When BaTaNO2 (P4mm) is calculated with DFT (r2SCAN), the maximum zone-centre phonon frequency ω_max of the modelled cell is 922.8 cm⁻¹.
We ran DFT-PBEsol on Cs2AgTlCl4F2 (I4/mmm) and found that its maximum zone-centre phonon frequency ω_max of the modelled cell is 355.4 cm⁻¹.